Compound	Symmetry	System	Method	Remark	Surface energy [J/m^2]
Cu3 S3 Y1	Pnma	(0 1 1) face	r²SCAN	-	0.5
Ba1 Ca3 O8	P2/c	(0 1 2) face	r²SCAN	-	0.6
Cl1 F1 K1 N1 Sr2	P3m1	(0001) face	r²SCAN	may be polar	0.6
WO3	R3c	(11-20) surface	r²SCAN	-	0.9
Ti4Au5C3	P-3m1	(0001) surface	r²SCAN	-	1.0
Al2 Au4 Zr1	I4/mmm	(1 1 2) face	r²SCAN	-	1.1
Hf3 N6 Sc2	C2/m	(1 0 -1) face	r²SCAN	-	1.3
diniobium carbide (Nb2C)	P-3m1	(01-11) face	r²SCAN	-	2.5
Mg4Ga6Se13	I-43m	(211) surface	r2SCAN+rVV10	-	0.5
Al8 Ga3 Ir1 O18	P2_1/m	(1 0 0) face	r²SCAN	-	0.8
In1 Nb3	Pm-3n	(2 1 0) face	r²SCAN	-	1.9
Cu2 Si1 Te3	Cmc2_1	(0 2 1) face	r²SCAN	may be polar	0.3